Simulation summary

At the r2SCAN+rVV10//rev-vdW-DF2 level, CH$_3$C(CH)CH$_2$(ads) → CH$_3$C(CH)CH(ads) + H(ads) on Al$_3$Sc(111) with mixed Al/Sc termination (remark: not checked against measurements) shows a Δ$_r$E for separately adsorbed species of -0.48 eV. At the optB88-vdW//rev-vdW-DF2 level, CH$_3$CH(CH$_3$)NCCH(ads) → CH$_3$C(CH$_3$)NCCH(ads) + H(ads) on CoSi(100) with mixed Co/Si termination (remark: not checked against measurements) shows a Δ$_r$E for separately adsorbed species of 0.66 eV. At the optB88-vdW//rev-vdW-DF2 level, the N$_2$H$_4$* + Cl* → NH$_2$NH* + HCl* step on the (111) surface of Cu (remark: not checked against measurements) shows a Δ$_r$E for separately adsorbed species of 1.20 eV. At the HSE06-D3(BJ)//r2SCAN+rVV10 level, the reaction O-H* + HfCl4 → O-HfCl3* + HCl at a full inhibitor layer of 3-hexyne (bound by hexyne + H* → C6H11*; 2.7 per nm²), less one molecule per cell, on a-MoO$_3$ with 4.1 OH/nm² (Mo native oxide model) (lateral cell area: 1.46 nm²) (remark: not checked against measurements; a surface atom is drawn up, over an unknown barrier; one patch of a glass that a learned potential made) shows a reaction energy to the fully separated products, referenced to the separated reactants of -0.07 eV. According to rev-vdW-DF2//r2SCAN+rVV10, the reaction Ru(tmm)(CO)3 → Ru(tmm)(CO)2* + CO* (Ru(tmm)(CO)3 = tricarbonyl(trimethylenemethane)ruthenium) at a full inhibitor layer of isopropanol (bound by iPrOH → C3H7O* + ½ H2; 3.8 per nm²) on bare ruthenium(0001) (lateral cell area: 1.57 nm²) (remark: not checked against measurements; the inhibitors move aside, over an unknown barrier) has a reaction energy to the adsorbed products, relative to the separated reactants of -1.47 eV. At the rev-vdW-DF2 level, the WF$_2$* + H* → WF* + HF* step on the (110) surface of W (remark: this method puts whole depositions too far uphill) shows a Δ$_r$E for separately adsorbed species of 1.84 eV. At the rev-vdW-DF2 level, the CCHCC* → CHC* + C2* step on the Si-terminated PtSi(011) surface, indexed with b < a < c (remark: not checked against measurements) shows a Δ$_r$E for separately adsorbed species of 1.48 eV. According to RPBE//rev-vdW-DF2, the reaction H2O* → OH* + H* on Mo(110) precovered with 6.2 Br per nm² (1.12 nm² cell) (remark: not checked against measurements) has a Δ$_r$E for separately adsorbed species of -0.94 eV. According to RPBE//r2SCAN+rVV10, the etch step (*Ge)(*GeF)(*Si)SiF → the surface without it + SiF2(g) (SiF2 leaving, with its neighbour's F) on Si$_{0.5}$Ge$_{0.5}$(100)-(2×1) slab with every dimer atom bonded to a single F (reactant-state bonds at one Si centre: r(Si–F) = 1.59 Å, r(Si–Si) = 2.36 Å, r(Si–Ge) = 2.39/2.47 Å, cell area = 1.22 nm²) (remark: not checked against measurements; one random arrangement of the alloy) has a reaction energy to the separated products, at the best site found of 1.98 eV. According to optB88-vdW//rev-vdW-DF2, the reaction Ta(NH)Cl2* → TaNCl2* + H* on N-terminated ε-TaN(10-11) (remark: this method puts whole depositions too far uphill) has a Δ$_r$E for separately adsorbed species of -0.74 eV. At the HSE06-D3(BJ)//r2SCAN+rVV10 level, the etch step *TiF + *O + HF(g) + H2O(g) → *TiF-F + *O-H + H2O(g) (HF splitting its H-F bond over TiF and O, with H2O as the proton's relay) on fluorinated anatase TiO2(001), with 4.7 terminal F per nm² (lateral cell area of 1.28 nm²) (remark: not checked against measurements) shows an energy of the separated products relative to the separated reactants of -0.80 eV, an energy of the adsorbed product state with respect to the separated reactants of -1.49 eV and a desorption energy of the volatile product of 0.70 eV. At the rev-vdW-DF2 level, HCHO(ads) → HCO(ads) + H(ads) on CoSi$_2$(110) with mixed Co/Si termination (remark: not checked against measurements) shows a Δ$_r$E for separately adsorbed species of 0.61 eV.